DFT results

r2SCAN predicts that MgZn2WN4 (space group I-42m) (remark: signs depend on the cell's orientation) has a piezoelectric stress coefficient (e14) of -0.24 C/m² and a piezoelectric stress coefficient (e36) of -0.52 C/m².